Calculated properties

PBEsol ΔSCF on r2SCAN+rVV10 geometries gives a surface Cu atom (bonded to 9 Cu, and to N of the adsorbate; 0.1 Å above the adsorbate-free surface's top heavy atom; one of 2 alike) beside intact adsorbed NH2 on adsorbate-free Cu (111) facet (surface concentration Γ = 1.14 nm⁻²) a core-level Cu 2p3/2 binding energy (from the Fermi level, calibrated to one measured line) of 932.54 eV and a core-level Cu 2p3/2 binding-energy shift (relative to the substrate's own line) of -0.27 eV.